Calculated properties

Within GW (G₀W₀@PBE), ScAsSe2Te (No. 160) (remark: doubtful: the step to a band edge, which was taken from another method's bands, may not hold here) is found to have a calculated electronic band gap of 0.54 eV.
Within rev-vdW-DF2, ordered Hf0.5Ti0.5O2 (No. 12) (biaxially strained by -0.8% in the (001) plane) is found to have a calculated electronic band gap of 2.77 eV. Experiment gives Hf0.5Ti0.5O2 (orthorhombic, Pbcn) an optical gap of 3.42 eV (film, as deposited, indirect allowed transition, XPS Hf:Ti 0.48:0.52, optical absorption).